Calculated properties

crystal  symmetry  system  functional  magnetic moment [μB per atom]
CoFe3B4  Pm  -1% [001] uniaxial strain  DFT-LDA  0.46